Computed values

CaCoPtO6 (P312), on the lattice of CaIrPtO6 by GGA-PBEsol (remark: doubtful: two programs disagree under PBEsol) -> maximum spin magnetic moment on a single atom 1.057 Bohr magnetons
NaCuHgSnSe4 (I-4), -1.2% biaxial strain in the (110) plane by HSE -> calculated direct gap E_g,dir 0.985 eV, strain energy E_s 2.127 meV atom⁻¹, mean in-plane stress (negative in compression) -1.008 GPa
ZrO2 (zirconia) (Pbca, #61) by r2SCAN+SOC -> calculated energy gap 4.4 eV; vs lab value: ZrO2 (phase not stated): band gap = 5.8 eV (gate oxide)
RbNaZnS2 (C2/c, #15) by GGA-PBEsol -> lowest zone-center optical phonon frequency (negative if imaginary) 41.92 cm⁻¹, orientationally averaged electronic relative permittivity ε_r,∞ 4.115, static refractive index n(0) averaged over directions 2.029